DFT results

Formula; Symmetry; Case; Functional; Remark; Result
unsupported (101̄0) nanosheet of 6 cation layers taken from the wurtzite polymorph of AlN (P6_3mc); -; 3 adsorbed HF per face in a 2×1 cell (31 Å²); r2SCAN+rVV10; not checked against measurements; "surface stress along the cell's 6.20 Å edge (positive if tensile) -0.63 N/m; surface stress perpendicular to the cell's 6.20 Å edge (positive if tensile) -1.42 N/m; magnitude of the shear surface stress along the cell's 6.20 Å edge 0.00 N/m"
amorphous In-Ga-Zn-O (In:Ga:Zn = 10:1:1); -; "O atom (bonded to 4 In; 2.99 Å from the defect) at an O vacancy (charge +2; the missing O was bonded to 3 In and 1 Zn; nearest metals In at 2.5 Å, In at 2.5 Å, In at 2.6 Å, Zn at 2.7 Å and In at 3.3 Å)"; r2SCAN; "such values missed their lab check; a learned potential made the glass"; "quadrupole coupling C_Q of ¹⁷O 1.95 MHz; field-gradient asymmetry η 0.58"
SiMe3(NMe2) adsorbed on dried amorphous SiO2, with strained, exposed Si and 1.4 free OH per nm²; -; coverage 0.69 per nm², intact; RPBE-D3//r2SCAN+rVV10; "the same calculation in r2SCAN+rVV10 missed its lab check; one small patch, and a learned potential made the glass; the surface is metastable, as it has a lower form"; adsorption energy (negative if bound) -1.66 eV
gas-phase transition state leading from HfI₄ + SiH₃OH to Hf(OSiH₃)I₃ + HI; -; "singlet path; second reactant: a molecular model of a lone silanol, in its smallest model; surface modeled: silica"; ωB97X-D3(BJ); -; "Hf-I distance (breaking bond) 3.05 Å; Hf-I Mayer bond order (breaking bond) 0.44; H-O distance (breaking bond) 1.44 Å; H-O Mayer bond order (breaking bond) 0.18; Hf-O distance (forming bond) 2.01 Å; Hf-O Mayer bond order (forming bond) 0.81"
the gas-phase dissociation WH2Cl → WH2 + Cl; -; -; B2GP-PLYP-D3(BJ)//ωB97X-D3(BJ); not checked against measurements; bond dissociation energy at 0 K 4.53 eV
a single W adatom on one layer of pseudomorphic W on Ru(0001); -; -; transition-state theory on r2SCAN+rVV10; "not checked against measurements; the added element's arrangement is assumed"; "rate per path of hopping in the easiest direction (25 °C) 1.6e+08 s⁻¹; rate per path of hopping in the easiest direction (100 °C) 1.1e+09 s⁻¹; rate per path of hopping in the easiest direction (250 °C) 1e+10 s⁻¹; rate per path of hopping in the easiest direction (400 °C) 3.4e+10 s⁻¹"
gas-phase dissociation SnHMe⁺ (rearranged) → SnH + CH3⁺; -; -; ωB97M-V//ωB97X-D3(BJ); not checked against measurements; dissociation energy at 0 K 4.91 eV
Al-terminated θ-CuAl2(110) under a thin melt-quenched Ta layer; -; layer of 26 atoms per nm², mean of 2 samples, cut with its top layer 1.35 Å above the next (Al) layer, termination variant 1, 163 Å² surface cell; r2SCAN + Boltzmann transport; "this method missed its lab check on pure metals; a learned potential made the layer; so thin a layer can crystallize, which makes the result depend on the cell"; "diffuseness 1 - p of electron scattering (share of drift momentum lost, 0 if specular) 0.936; added resistivity times thickness per surface of a thick film (averaged over current directions) 12.26 μΩ cm nm; added resistivity times thickness per surface of a thick film (current along [001]) 11.00 μΩ cm nm; added resistivity times thickness per surface of a thick film (current along [1-10]) 13.52 μΩ cm nm"
silicon–palladium neutral-atom pair in isolation; -; lowest electronic state found, relative to the separated-atom limit; scalar-relativistic CCSD(T); not checked against measurements; "interaction energy (0.2 Å apart) 11499.6 eV; interaction energy (0.25 Å apart) 7053.1 eV; interaction energy (0.3 Å apart) 4650.9 eV; interaction energy (0.35 Å apart) 3243.7 eV; interaction energy (0.4 Å apart) 2298.6 eV; interaction energy (0.45 Å apart) 1643.6 eV"
H_i near the a-Al₂O₃/a-SiO₂ interface; -; on the a-SiO₂ side, 0.3 Å from interface 2, bonds: 1 O at charge +1, 1 Al at charge -1; HSE06; "one site in one model; a metastable level; the H stays a proton, with its electrons on the stack's own atoms; this method missed its lab check"; "transition level above valence band of amorphous Al2O3 (+1/0) 5.24 eV; transition level below conduction band of amorphous Al2O3 (+1/0) 0.19 eV; transition level above valence band of amorphous SiO2 (+1/0) 5.73 eV; transition level below conduction band of amorphous SiO2 (+1/0) 1.75 eV; transition level above valence band of amorphous Al2O3 (0/-1) 2.60 eV; transition level below conduction band of amorphous Al2O3 (0/-1) 2.84 eV"
amorphous In-Ga-Zn-O (In:Ga:Zn = 3:2:1); -; "O atom (bonded to 2 Ga and 2 Zn; 3.43 Å from the defect) at interstitial H (charge -1; as H on metal; nearest metals In at 1.7 Å, Zn at 2.8 Å, In at 3.1 Å, Ga at 3.2 Å and Ga at 3.2 Å)"; r2SCAN; "not checked against measurements; a learned potential made the glass; usually not the lowest form at this charge; without the cell's charged background, about 0.2 eV higher per unit of positive charge; with the core hole its sign may differ"; "initial-state O 1s binding-energy shift (relative to its element's mean in the defect-free film) 0.32 eV; initial-state O 1s binding-energy shift (relative to the same atom without the defect) -0.11 eV"
hexagonal GaN; -; As_N-F_N complex, in the q = 0 charge state; r2SCAN; such values missed their lab check, which had only other elements; "initial-state Ga 2p binding-energy shift from the perfect crystal (one atom 1.8 Å from the defect's centre) -0.14 eV; initial-state Ga 2p binding-energy shift from the perfect crystal (one atom 2.5 Å from the defect's centre, the lower in value of 2 sorts there) 0.53 eV; initial-state Ga 2p binding-energy shift from the perfect crystal (one atom 2.5 Å from the defect's centre, the higher in value of 2 sorts there) 0.59 eV; initial-state Ga 2p binding-energy shift from the perfect crystal (mean over 2 atoms 2.7 Å from the defect's centre) 0.12 eV; initial-state Ga 2p binding-energy shift from the perfect crystal (one atom 3.3 Å from the defect's centre) -0.08 eV; initial-state Ga 2p binding-energy shift from the perfect crystal (one atom 3.9 Å from the defect's centre) 0.08 eV"
ordered Ge₀.₂₅Si₀.₇₅; P4̄m2, tetragonal; Co_Ge center, ordered alloy; HSE06; this method missed its lab check on levels; emission width at 300 K (hole capture at charge -1) 0.19 eV
Ti_6 on clean distorted-cubic TaN(100); -; most stable of the structures adsorbed flat; PBEsol; a soft, vacancy-free slab, unlike the real crystal; "shortest Ti-Ti distance within the cluster 2.67 Å; shortest distance to a surface N atom 1.95 Å; net Bader charge on the cluster 3.38 e; net Hirshfeld spin moment on the cluster 0.0 μB; adhesion energy against the free cluster frozen in this shape (positive if bound) 20.06 eV"
CH₂CCHCCH₂* → CH₂CCHCCH* + H* step on the Si-terminated PtSi(011) slab (axes b < a < c); -; -; rev-vdW-DF2; not checked against measurements; reaction energy (each species adsorbed separately) -0.06 eV
gaseous LuF2; -; name: lutetium difluoride; ωB97M-V without VV10//ωB97X-D3(BJ); -; dipole moment 2.85 D
Al at an W site in a-W₃₆Si₁₄N₅₀; -; average over sites; PBEsol on r2SCAN geometries; "not checked against measurements; a learned potential made the glass; the glass settled further at some sites; sites were chosen for an easy hop of the host's atom"; barrier to hop into a neighbouring W vacancy 0.92 eV
I-transfer step from adsorbed CH₃I to the Ir(111) surface, CH₃I* → CH₃* + I*; -; -; RPBE//rev-vdW-DF2; not checked against measurements; reaction energy (each species adsorbed separately) -1.12 eV
TiI₄ adsorbate on a clean TiN(100) substrate; -; non-dissociative adsorption, θ = 0.86 nm⁻²; r2SCAN+rVV10; -; "deformation energy of the surface 1.05 eV; deformation energy of the adsorbate 2.84 eV; interaction energy of the deformed adsorbate and surface -8.36 eV; nonlocal dispersion term of the adsorption energy -0.96 eV; zero-point energy change on adsorption 0.02 eV; highest harmonic wavenumber of the adsorbate 528 cm-1"
RuCpEt(CO)2 adsorbed on amorphous Si3N4 with 4.3 NH2 and 4.3 NH per nm²; -; non-dissociative adsorption, θ = 0.86 nm⁻²; ωB97M-V//r2SCAN+rVV10; "not checked against measurements; one small patch, and a learned potential made the glass; the surface is metastable, as it has a lower form; at best metastable, as a reacted form is lower in r2SCAN+rVV10"; adsorption energy (negative if bound) -0.87 eV
beta-Ga₂O₃; -; Co_Ga center, most stable configuration of each charge state; HSE06; "the spin is unsure; not checked against measurements"; "relaxation volume (charge 0) -4.2 Å³; slope of the formation energy with tensile biaxial strain in the (001) plane (charge 0) 71 meV/%; slope of the formation energy with tensile strain under uniaxial stress along [100] (charge 0) 17 meV/%"
ZrN; Fm-3m; interstitial Ti; r2SCAN; -; "Bader charge of Ti 1.34 e; magnetic moment of Ti 0.0 μB; relaxation volume 20.1 Å³; shortest Ti-N distance 1.98 Å; shortest Ti-Zr distance 2.40 Å"
Ni₃InN; Pm3̄m, cubic; structure optimized with r2SCAN; r2SCAN+SOC + Boltzmann transport with a constant mean free path; not checked against measurements; "transverse orbital magnetoresistance Δρ/ρ (averaged over three axes, with field times mean free path at 100 T nm) 0.81 %; transverse orbital magnetoresistance Δρ/ρ (averaged over three axes, with field times mean free path at 1000 T nm) 55 %; longitudinal orbital magnetoresistance Δρ/ρ (averaged over three axes, with field times mean free path at 100 T nm) 0.26 %; longitudinal orbital magnetoresistance Δρ/ρ (averaged over three axes, with field times mean free path at 1000 T nm) 5.6 %"
gas-phase dissociative ionization e⁻ + La(SMe)3 → La(SMe)2 + SMe⁺ + 2 e⁻; -; -; PBE0-D3(BJ)//ωB97X-D3(BJ); not checked against measurements; thermochemical threshold energy at 0 K 12.91 eV
diamond cubic Si; -; Te_Si-Oᵢ complex, charge 0, Cs symmetry, local vibrational mode: the 2nd highest of 2, mostly of atoms other than the defect's O; r2SCAN; -; "share of the mode's kinetic energy (on a Si 1.63 Å from the defect's O) 0.47; share of the mode's kinetic energy (on a Si 1.60 Å from the defect's O) 0.44; share of the mode's kinetic energy (on the defect's O) 0.06"
HF on fluorinated bixbyite In₂O₃(111) (10.1 F/nm²); -; non-dissociative adsorption, θ = 0.56 nm⁻²; HSE06-D3//r2SCAN+rVV10; "not checked against measurements; one of several forms of this termination"; adsorption energy (negative if bound) -1.03 eV
Cu; Fm-3m; (9 9 -1) surface, unreconstructed, vicinal to (110); LDA on rescaled PBEsol geometries; not checked against measurements; work function 4.8 eV
[TiOF₄]²⁻ anion in water; -; distorted square-pyramidal geometry, singlet state; ωB97M-V/SMD//B3LYP-D4 with no outer waters; -; "intrinsic atomic orbital charge on Ti 1.50 e; mean intrinsic atomic orbital charge per F ligand -0.66 e; intrinsic atomic orbital charge on the oxo ligand -0.86 e"
Ge-I; -; N_Ge-Hᵢ complex, most stable configuration of each charge state; r2SCAN; -; "relaxation volume (charge -1, Fermi level at the valence band top) -4.8 Å³; relaxation volume (charge -1, Fermi level at the conduction band bottom) -12.3 Å³"
reaction Al(N(CH3)2)2(Me-amd)* → Al(N(CH3)2)(Me-amd)* + N(CH3)2* on Al-terminated θ-CuAl2(001); -; Me-amd: N,N'-dimethylacetamidinate; harmonic transition-state theory on RPBE//rev-vdW-DF2; -; "log10 of the forward rate constant in s⁻¹ (200 °C) 7.0; log10 of the forward rate constant in s⁻¹ (300 °C) 8.2; log10 of the forward rate constant in s⁻¹ (400 °C) 9.1; log10 of the backward rate constant in s⁻¹ (300 °C, per site at unit coverages) 6.2; log10 of the reaction probability per collision from the gas (300 °C) -15.7"
inward diffusion of C at the Nb(110) surface; -; 1.6 C atoms/nm², from its most stable site up to 2.15 Å deep to that 2.15 to 4.3 Å deep; r2SCAN+rVV10 on rescaled rev-vdW-DF2 geometries; -; overall barrier (without zero-point energy) 1.76 eV
NbAs; I41md; free-standing 0.69 nm thick (100) film, 4 atomic layers; PBEsol on rescaled r2SCAN geometries; this method missed its lab check on elements' work functions; work function 4.60 eV